Simulation summary

Within r²SCAN+rVV10, a Mg4NiCu(101) slab (space group P4/mcc) (6.0 Å film) is found to have a computed band gap of 0.00 eV.
Substitutional Sc on the Nb site in 2H-niobium diselenide (12.5% Sc) was studied in r²SCAN+D3(BJ), where its lattice constant a equals 3.490 Å, its mean distance from the doped site to its 6 nearest neighbours equals 2.667 Å and its change in volume per atom equals 1.657 %.
Substitutional Ag on the Zn site in zinc-blende ZnS (1 in 27) was studied in DFT (PBEsol), where its substitution energy equals 2.36 eV.
Within TASK, WMoS2Te2 (space group Pm) (remark: doubtful) is found to have a mean electron effective mass of 0.67 electron masses.
Within r2SCAN meta-GGA, a La2Mn2CGe2(010) slab (space group C2/m) (4.1 Å film) (remark: doubtful) is found to have a work function of 2.95 eV.
Within r2SCAN meta-GGA, Os3As2 (space group P-3m1) is found to have a lattice constant a of 4.011 Å, a lattice constant c of 5.564 Å, a density of 15.44 g/cm³, a mean distance to the nearest neighbour of 2.445 Å and a mean distance from Os to its 4 nearest neighbours of 2.485 Å.
Within SevenNet-0 (machine-learned potential), VB (space group Pnma) is found to have a formation energy of -0.86 eV per atom. Experimentally, VB (Cmcm) has a formation enthalpy of -138.49 kJ/mol (298 K).
Within r2SCAN meta-GGA, Ni5GaAs (space group P4/mmm) is found to have a density of states within about 0.4 eV of the Fermi level of 0.424 states/eV per atom.
an epsilon-Au3In(001) slab (20.5 Å film) was studied in OFR2, where its density of states within about 0.2 eV of the Fermi level equals 0.299 states/eV per atom.
Within DFT (PBEsol), a neutral Te-on-Se antisite in a sheet of W2SeTe3 (36-atom cell) (remark: doubtful) is found to have a work function of 4.29 eV.
a Li5CuO4(100) slab (space group C2/m) (4.5 Å film) was studied in HSEsol, where its ionization potential equals 6.61 eV.
Sc3UCo6Ge2 (space group P3m1) was studied in r2SCAN meta-GGA, where its lattice constant a equals 5.047 Å and its lattice constant c equals 7.566 Å.
Within r2SCAN meta-GGA, the (10-10) surface of CaVGe3 (space group P63/mmc) (21.3 Å film) is found to have a mean distance to the nearest neighbour of 2.630 Å, a distance between the film's outermost nuclei of 20.24 Å and a shortest distance between two atoms of 2.517 Å.
Within r²SCAN+D4, a neutral Al vacancy (site 3 of 3) in Ga5Al3As4Sb4 (space group Cm) (32-atom cell, from the pure elements) (remark: doubtful) is found to have a formation energy of 3.23 eV.
Within DFT (PBEsol), substitutional Zn on the Cr site (site 2 of 2) in RhCr3S6 (space group R-3) (1 in 9) is found to have a lattice constant a of 5.806 Å, a lattice constant c of 16.44 Å, a mean distance from the doped site to its 6 nearest neighbours of 2.455 Å and a change in volume per atom of 0.479 %.
The (010) surface of Sr3Al2Ge2 (space group Immm) (12.0 Å film) was studied in HSE06 hybrid DFT (remark: doubtful: it includes the strain energy of another functional's geometry), where its surface energy equals 0.86 J/m².